Computed values

Y2Rh2Zn [No. 15] by r2SCAN+rVV10 → cell volume per atom 19.6 Å³/atom
Ba2MgO3 (001) surface [No. 15], 18.7 Å thick film by HISS → computed band gap 4.41 eV